First-principles data

antiferrodistortive SrTiO<sub>3</sub>, Ta<sub>Ti</sub> center, net charge +1 e by DFT-r2SCAN (remark: such values missed their lab check) -> initial-state O 1s binding-energy shift from the perfect crystal (mean over 6 atoms 2.0 Å from the defect's centre) 0.23 eV, initial-state O 1s binding-energy shift from the perfect crystal (mean over 2 atoms 4.3 Å from the defect's centre) 0.06 eV
α-Al2O3, Bi on the Al site, net spin moment: 0 μB for charge 0, 1 μB for charge -1 by r²SCAN + one-dimensional multiphonon theory with HSE06 coupling (remark: from an extrapolated curve; depends on where the coupling is taken; such values missed their lab check badly, and real capture can be far faster) -> direct multiphonon capture cross-section at 300 K (electron capture at charge 0) 1.1e-18 cm²
α-cristobalite SiO2(101) with 4.9 single silanols per nm², reaction Zr-O-H* + TiCl4 → Zr-O-TiCl3* + HCl (next cycle's ligand exchange; following O-H* + ZrCl4 → O-ZrCl3* + HCl and then O-ZrCl3* + H2O → O-ZrCl2(OH)* + HCl and then O-ZrCl2(OH)* + H2O → O-ZrCl(OH)2* + HCl and then O-ZrCl(OH)2* + H2O → O-Zr(OH)3* + HCl; the grafted Zr is bonded to one O and one OH of the surface), 1.63 nm² cell by HSE06-D3(BJ)//r²SCAN+rVV10 (remark: r2SCAN+rVV10 missed its lab check on barriers; other bonds change too) -> activation barrier (from the adsorbed state) 1.23 eV, transition-state energy (relative to the separated reactants) -0.33 eV, reverse barrier (from the adsorbed products) 0.25 eV, overall barrier (largest rise from any state to a later one, desorption included) 1.24 eV
loss of one H atom from adsorbed CH<sub>3</sub>CH<sub>2</sub>OH to the Rh(111) surface, leaving CH<sub>2</sub>CH<sub>2</sub>OH* and H*, at a fluorine precoverage of 9.9 atoms per nm², cell cross-section 1.01 nm^2 by harmonic transition-state theory on rev-vdW-DF2 (remark: this method missed its lab check on clean surfaces' barriers) -> log10 of the forward rate constant in s⁻¹ (200 °C) 4.4, log10 of the forward rate constant in s⁻¹ (300 °C) 5.7, log10 of the forward rate constant in s⁻¹ (400 °C) 6.6, log10 of the backward rate constant in s⁻¹ (300 °C, per site at unit coverages) 10.2
cubic diamond (C), Bi<sub>C</sub> center, charge-neutral, 1 unpaired spin by HSE06 (partly with r²SCAN force constants) + T-matrix and Boltzmann transport (remark: the same calculation in r2SCAN missed its lab check; leaves out scattering by the defect's spin or reorientation; from a small supercell, whose images affect the defect strongly) -> lattice thermal conductivity at 300 K (1e17 defects/cm³) 2560 W/(m K), lattice thermal conductivity at 300 K (1e18 defects/cm³) 2320 W/(m K), lattice thermal conductivity at 300 K (1e19 defects/cm³) 1450 W/(m K), lattice thermal conductivity at 300 K (1e20 defects/cm³) 384 W/(m K)
reaction Al(dmap)I* → AlI* + dmap* on Al/Cu-terminated θ-CuAl2(101), dmap: 1-dimethylamino-2-propoxide by RPBE//rev-vdW-DF2 (remark: this method puts whole depositions too far uphill) -> reaction energy (each species adsorbed separately) 0.52 eV
monoclinic GaAl<sub>7</sub>N<sub>8</sub> (Cm), Re<sub>Ga</sub> center, chemically ordered alloy by DD-RSH-CAM -> distance from the Re atom to its nearest neighbour, N (charge +1) 1.92 Å, displacement of the Re atom from the lattice site (charge +1) 0.25 Å, distance from the Re atom to its nearest neighbour, N (charge 0) 1.99 Å, displacement of the Re atom from the lattice site (charge 0) 0.38 Å, distance from the Re atom to its nearest neighbour, N (charge -1) 2.10 Å, displacement of the Re atom from the lattice site (charge -1) 0.12 Å
a-InGaZnO<sub>4</sub> (cooling rate 270 K/ps), Ga atom (bonded to 4 O; 3.25 Å from the defect) at interstitial H (charge +1; as a hydroxyl; nearest metals Zn at 2.3 Å, Zn at 2.5 Å, Ga at 2.7 Å, Ga at 3.0 Å and In at 3.0 Å) by DFT-r2SCAN (remark: not checked against measurements; a learned potential made the glass; without the cell's charged background, about 0.2 eV higher per unit of positive charge; with the core hole its sign may differ) -> initial-state Ga 1s binding-energy shift (relative to its element's mean in the defect-free film) -0.13 eV, initial-state Ga 1s binding-energy shift (relative to the same atom without the defect) 0.10 eV
amorphous Ga-Zn mixed oxide with a molar Ga-to-Zn ratio of 1:5, Zn atom (with a share of the trapped electrons; neighbours O at 1.96, 1.99 and 2.08 Å; nearest metal Zn at 2.48 Å; 1.87 Å from the defect) at an O vacancy (charge 0; the missing O was bonded to 4 Zn; nearest metals Zn at 1.5 Å, Zn at 1.5 Å, Zn at 1.9 Å, Zn at 2.4 Å and Zn at 3.4 Å) by DFT-r2SCAN (remark: such values missed their lab check; a learned potential made the glass) -> quadrupole coupling C_Q of ⁶⁷Zn 18.0 MHz, field-gradient asymmetry η 0.30
amorphous Ga-Zn mixed oxide with a molar Ga-to-Zn ratio of 1:1, O atom (bonded to 2 Ga and 1 Zn; 3.99 Å from the defect) at interstitial H (charge +1; as a hydroxyl; nearest metals Ga at 2.3 Å, Ga at 2.3 Å, Zn at 2.4 Å, Ga at 2.7 Å and Zn at 3.0 Å) by DFT-r2SCAN (remark: not checked against measurements; a learned potential made the glass; includes a lasting rearrangement of the glass; without the cell's charged background, about 0.2 eV higher per unit of positive charge; with the core hole its sign may differ) -> initial-state O 1s binding-energy shift (relative to its element's mean in the defect-free film) 0.26 eV, initial-state O 1s binding-energy shift (relative to the same atom without the defect) 0.08 eV
the first transition state in the aqueous cleavage of the Hf-O bond of Hf(OH)3-OZr(OH)3 (a cluster model of doped or mixed HfO2) by HF2⁻, 3 further explicit waters, etchant at 1 mol/L, a path on which the metal first binds the new group; at this point: Hf-F forms and H transfer by B3LYP-D4/C-PCM -> Hf-O distance (bond to the leaving group) 2.197 Å, magnitude of the imaginary frequency 43 cm-1, Hf-F distance (forming bond) 3.027 Å, angle between the forming bond and the bond to the leaving group 107 degrees
amorphous indium gallium zinc oxide (In:Ga:Zn = 2:1:3 in atomic ratio) with interstitial oxygen, averaged over sites by HSE06 (relaxed in HSE06) + transition-state theory with r²SCAN prefactors (remark: a learned potential made the glass; not checked against measurements; it may sooner change its charge at some sites; a lower hop is often missed) -> log10 of the lowest-barrier hop's rate per second (charge -2, the spare oxide ion moves on, at 100 °C) -0.2, log10 of the lowest-barrier hop's rate per second (charge -2, the spare oxide ion moves on, at 250 °C) 3.5, log10 of the lowest-barrier hop's rate per second (charge -2, the spare oxide ion moves on, at 400 °C) 5.6
parallel (P) GaSe-type AlSe on ZrS<sub>2</sub>, stacked AbC BccB from bottom to top, stacking order: bottom → top, anions: uppercase, in-plane lattices: strained to match by rev-vdW-DF2 (remark: not checked against measurements) -> electrostatic potential step (vacuum above minus below) 84.9 mV, interlayer shear mode of rigid layers 13.4 cm-1, interlayer breathing mode of rigid layers 34.7 cm-1
reaction CH3OH* → CH3* + OH* on Ir(111) precovered with 1.9 (MeCp) per nm², cell cross-section 1.61 nm^2 by r²SCAN+rVV10//rev-vdW-DF2 (remark: the same calculation in rev-vdW-DF2 missed its lab check on clean surfaces' barriers) -> activation barrier from the adsorbed reactant 1.95 eV, reverse activation barrier from the separately adsorbed products 2.38 eV, energy of the transition state relative to the gas-phase reactant 1.34 eV
oxygen-vacancy–fluorine complex near the interface of SiO<sub>2</sub>-capped polar GaN, 1.4 Å into amorphous SiO<sub>2</sub> from interface 2 (N face, (000-1), of GaN) by DFT-r2SCAN (remark: one site in one model; one charge is only metastable; the same calculation in HSE06 missed its lab check) -> transition level above valence band of GaN (+1/0) 3.21 eV
RhAl (Pm-3m), Os migration by the vacancy mechanism, starting from Os on Al's site and a vacancy of Al, whose lowest pair has Os moved to Rh's site by DFT-r2SCAN -> Bader charge of Os (at the transition state) -0.13 e, magnetic moment of Os (at the transition state) 1.60 μB, relaxation volume (at the transition state) 5.3 Å³, shortest Os-Rh distance (at the transition state) 2.60 Å, shortest Os-Al distance (at the transition state) 2.84 Å
amorphous In-Ga mixed oxide with a molar In-to-Ga ratio of 2:1, H atom (neighbours In at 1.88 Å (which has 5 O), In at 2.07 Å (5 O); nearest O at 2.55 and 2.58 Å) at an O vacancy holding one H (charge -1; as H on metal; the missing O was bonded to 4 In; nearest metals In at 2.1 Å, In at 2.2 Å, In at 2.3 Å, In at 2.4 Å and Ga at 2.7 Å) by DFT-r2SCAN (remark: such values missed their lab check, which had only other elements; a learned potential made the glass; it may ionize in a larger cell; metals trap two of the electrons, and in HSE06 such forms are almost never as stable as charge +1; the sign means little, as η is near 1) -> quadrupole coupling C_Q of ²H 0.032 MHz, field-gradient asymmetry η 0.97
hexagonal wurtzite ZnO(0001) surface hydroxylated with 5.6 bridge-bonded OH per nm², reaction OH* + H2O2 → OOH* + H2O (surface group's replacement), periodic surface cell, 1.08 nm² by HSE06-D3(BJ)//r²SCAN+rVV10 (remark: not checked against measurements; the polar slab has an unscreened field) -> adsorption energy before reaction (negative if bound) -1.53 eV
clean (010) face of orthorhombic NiSi (Pnma, shortest axis b), S atom (in F2S; bonded to 2 F, and to Ni of the surface) of reacted SF4 (split into F2S (on Ni) and 2 × F (on Si)), adsorbed at an areal density of 0.89/nm² by PBEsol ΔSCF on r²SCAN+rVV10 geometries (remark: not checked against measurements; the thin slab distorts; the surface is metastable, as it has a lower form; other products may be lower) -> core-level S 2p3/2 binding-energy shift (relative to S bonded to 4 F in gaseous SF4, after adding the adsorbate-free surface's work function) -7.50 eV
oxidative addition reaction IrH(CO)<sub>3</sub> + Si<sub>2</sub>H<sub>6</sub> → IrH(SiH<sub>3</sub>)<sub>2</sub>(CO)<sub>3</sub> in the gas phase by transition-state theory with Eckart tunneling on r²SCAN-D4//ωB97X-D3(BJ) (remark: the same calculation in ωB97M-V missed its lab check on rates; may be far slower at low pressure) -> log10 of the rate constant in cm³ molecule⁻¹ s⁻¹ (100 °C, high-pressure limit) -15.8, log10 of the rate constant in cm³ molecule⁻¹ s⁻¹ (200 °C, high-pressure limit) -15.5, log10 of the rate constant in cm³ molecule⁻¹ s⁻¹ (300 °C, high-pressure limit) -15.4, log10 of the rate constant in cm³ molecule⁻¹ s⁻¹ (400 °C, high-pressure limit) -15.2
O-enriched TiN(001)/monoclinic HfO<sub>2</sub>(010)/TiN(001) heterostructure (O excess of 7.5 nm⁻²), N atom (bonded to 1 N at 1.40 Å and 3 Ti at 2.00 to 2.08 Å; bonded to the added N; in the electrode's outer plane) at interstitial N (in the electrode's outer plane) in a stack by DFT-r2SCAN (remark: one small model of the interface; includes a wider rearrangement of the stack) -> Bader charge of N (ground state) -0.97 e
Ge(001)-(2×1), bare except at the reaction site, reaction B(C2H5)2* → BC2H5* + H* + C2H4(g) (β-hydride elimination; the group's β H atom goes to a surface Ge atom that is three or more bonds from its site) at the two atoms of one dimer (Ge-B(C2H5)2 and Ge-H), periodic surface cell, 2.56 nm² by r²SCAN+rVV10 (remark: not checked against measurements; a spin crossing wasn't calculated; the saddle covers only part of the step) -> overall barrier (largest rise from any state to a later one, desorption included) 2.42 eV
SiH<sub>3</sub>(NiPr<sub>2</sub>)(ads) on bare β-phase Si<sub>3</sub>N<sub>4</sub>(0001), molecular adsorbate, areal density 0.67 nm⁻² by r²SCAN+rVV10 (remark: the surface is metastable, as it has a lower form; at best metastable, as a reacted form is lower in r2SCAN+rVV10) -> net Bader charge on the adsorbate 0.07 e, vacuum level shift on adsorption -1.47 eV
C on S's site beside C on S's site across the layer in free-standing monolayer 2H-WS2 by r²SCAN+rVV10 (remark: a lower bound, as the guest's own compounds aren't counted; not checked against measurements) -> formation energy when neutral (W-rich, with C from graphite) 4.56 eV, formation energy when neutral (S-rich, with C from graphite) 7.11 eV